DFT results

HSE06 gives Sc_Si in c-Si (charge +1, Sc relaxed off the site) (remark: rough, as its electronic state depends on the k-points; rough, as it relaxed to another structure than r2SCAN's; that move may be an artifact of one k-point; rough, as its distortion may be an artifact of one k-point) a distance from Sc to Si (the nearest Si among the neighbors of Sc and of its starting site) of 2.56 Å, a stretching force constant between Sc and Si (the nearest Si among the neighbors of Sc and of its starting site) of 6.0 eV/Å², a distance from Sc to Si (the 2nd nearest Si among the neighbors of Sc and of its starting site) of 2.58 Å, a stretching force constant between Sc and Si (the 2nd nearest Si among the neighbors of Sc and of its starting site) of 5.3 eV/Å², a distance from Sc to Si (the 3rd nearest Si among the neighbors of Sc and of its starting site) of 2.72 Å and a stretching force constant between Sc and Si (the 3rd nearest Si among the neighbors of Sc and of its starting site) of 4.9 eV/Å².